DFT results

Within r²SCAN+SOC, Ba2Mg2P3 (C2/m) (remark: The undoped crystal's own electrons and holes change the coefficient by 10 μV/K or more up to 10¹⁸ per cm³ at 600 K and up to 10¹⁹ at 900 K, and the second set's often at heavier doping and lower temperature too. Those values, of which some even have their sign reversed, hang on the gap, and on giving electrons and holes the same relaxation time. r2SCAN usually makes a gap too narrow. HSE06 gives these bands a gap of 0.94 eV) is found to have a undoped Seebeck coefficient (second, 300 K) of 7 μV/K and a undoped Seebeck coefficient (second, 600 K) of -4 μV/K.
Within r²SCAN+SOC, N4SrTa2 (No. 63) (remark: The undoped crystal's own electrons and holes change the coefficient by 10 μV/K or more up to 10¹⁸ per cm³ at 600 K and up to 10¹⁹ at 900 K, and the second set's often at heavier doping and lower temperature too. Those values, of which some even have their sign reversed, hang on the gap, and on giving electrons and holes the same relaxation time. r2SCAN usually makes a gap too narrow. HSE06 gives these bands a gap of 1.15 eV) is found to have a undoped Seebeck coefficient (c, 900 K) of 35 μV/K.
Within HSE06+SOC, ordered InTe0.5Se0.5 (No. 187) is found to have a undoped Seebeck coefficient (c, 900 K) of 30 μV/K.
Within HSE06+SOC, CaGe2Pt (No. 71) is found to have a undoped Seebeck coefficient (300 K) of -4 μV/K and a undoped Seebeck coefficient (600 K) of -7 μV/K.
Within HSE06+SOC, Sb4SiTe7 (P-3m1) is found to have a undoped Seebeck coefficient (300 K) of 43 μV/K and a undoped Seebeck coefficient (900 K) of 62 μV/K.
Within HSE06+SOC, BiLa2O5 (No. 14) is found to have a undoped Seebeck coefficient (600 K) of -6 μV/K.
Within HSE06+SOC, O4Sn3 (No. 55) is found to have a undoped Seebeck coefficient (b, 900 K) of 7 μV/K.
Within HSE06+SOC, CaGeZn (No. 187) is found to have a undoped Seebeck coefficient (900 K) of 0 μV/K.
BiSe3Te (No. 11) was studied in HSE06+SOC, where its undoped Seebeck coefficient (300 K) equals 1 μV/K, its undoped Seebeck coefficient (600 K) equals 1 μV/K and its undoped Seebeck coefficient (900 K) equals -2 μV/K.
Within r²SCAN+SOC, GeHfTe4 (No. 36) (remark: The undoped crystal's own electrons and holes change the coefficient by 10 μV/K or more up to 10¹⁸ per cm³ at 600 K and up to 10¹⁹ at 900 K, and the second set's often at heavier doping and lower temperature too. Those values hang on the gap, and on giving electrons and holes the same relaxation time. r2SCAN usually makes a gap too narrow. HSE06 gives these bands a gap of 0.64 eV) is found to have a undoped Seebeck coefficient (c, 900 K) of 48 μV/K.
Within r²SCAN+SOC, CdI2-type HfS2 (remark: The undoped crystal's own electrons and holes change the coefficient by 10 μV/K or more up to 10¹⁸ per cm³ at 900 K, and the second set's often at heavier doping and lower temperature too. Those values hang on the gap, and on giving electrons and holes the same relaxation time. r2SCAN usually makes a gap too narrow. HSE06 gives these bands a gap of 1.84 eV) is found to have a undoped Seebeck coefficient (600 K) of -164 μV/K.
Within HSE06+SOC, NaNbS2 (No. 194) is found to have a undoped Seebeck coefficient (a, 600 K) of 1 μV/K.
Within HSE06+SOC, INbO2 (No. 62) is found to have a undoped Seebeck coefficient (a, 900 K) of 430 μV/K and a undoped Seebeck coefficient (c, 900 K) of 3 μV/K.
Bi3InS6 (R3m) was studied in r²SCAN+SOC (remark: The undoped crystal's own electrons and holes change the coefficient by 10 μV/K or more up to 10¹⁸ per cm³ at 600 K and up to 10¹⁹ at 900 K, and the second set's often at heavier doping and lower temperature too. Those values, of which some even have their sign reversed, hang on the gap, and on giving electrons and holes the same relaxation time. r2SCAN usually makes a gap too narrow. HSE06 gives these bands a gap of 0.81 eV), where its undoped Seebeck coefficient (900 K) equals -216 μV/K.
Ba2O5Sc2 (No. 123) was studied in r²SCAN+SOC, where its undoped Seebeck coefficient (a, 900 K) equals -304 μV/K and its undoped Seebeck coefficient (c, 900 K) equals -1161 μV/K.
BeP2 (No. 14) was studied in r²SCAN+SOC, where its undoped Seebeck coefficient (900 K) equals 7 μV/K.
Within DFT-HSE06, TbTe2Tl (No. 166) is found to have a undoped Seebeck coefficient (a, 900 K) of -16 μV/K.
BiO6Re2 (No. 15) was studied in r²SCAN+SOC (remark: The undoped crystal's own electrons and holes change the coefficient by 10 μV/K or more up to 10²¹ per cm³ at 300 K, up to 10²¹ at 600 K and up to 10²¹ at 900 K, and the second set's often at heavier doping and lower temperature too. Those values, of which some even have their sign reversed, hang on the overlap, and on giving electrons and holes the same relaxation time. r2SCAN can close a real gap. HSE06 gives these bands no gap), where its undoped Seebeck coefficient (third, 600 K) equals 7 μV/K.
Within HSE06+SOC, BaSr4Te5 (I4/mmm) is found to have a undoped Seebeck coefficient (900 K) of -293 μV/K.
P2Pd (No. 15) was studied in HSE06+SOC, where its undoped Seebeck coefficient (600 K) equals -371 μV/K and its undoped Seebeck coefficient (900 K) equals -228 μV/K.
LaPdScTe3 (No. 11) was studied in r²SCAN+SOC (remark: The undoped crystal's own electrons and holes change the coefficient by 10 μV/K or more up to 10²⁰ per cm³ at 300 K, up to 10²⁰ at 600 K and up to 10²⁰ at 900 K, and the second set's often at heavier doping and lower temperature too. Those values, of which some even have their sign reversed, hang on the overlap, and on giving electrons and holes the same relaxation time. r2SCAN can close a real gap), where its undoped Seebeck coefficient (300 K) equals -2 μV/K.
Within r²SCAN+SOC, NiTaTe5 (No. 63) (remark: The undoped crystal's own electrons and holes change the coefficient by 10 μV/K or more up to 10²¹ per cm³ at 300 K, up to 10²¹ at 600 K and up to 10²¹ at 900 K, and the second set's often at heavier doping and lower temperature too. Those values, of which some even have their sign reversed, hang on the overlap, and on giving electrons and holes the same relaxation time. r2SCAN can close a real gap. HSE06 gives these bands no gap) is found to have a undoped Seebeck coefficient (a, 300 K) of 1 μV/K.
AuInS2 (No. 194) was studied in HSE06+SOC, where its undoped Seebeck coefficient (a, 900 K) equals -498 μV/K and its undoped Seebeck coefficient (c, 900 K) equals -378 μV/K.
Within r²SCAN+SOC, CuKS3Zr (No. 63) (remark: The undoped crystal's own electrons and holes change the coefficient by 10 μV/K or more up to 10¹⁹ per cm³ at 900 K, and the second set's often at heavier doping and lower temperature too. Those values hang on the gap, and on giving electrons and holes the same relaxation time. r2SCAN usually makes a gap too narrow. HSE06 gives these bands a gap of 1.49 eV) is found to have a undoped Seebeck coefficient (b, 900 K) of -64 μV/K.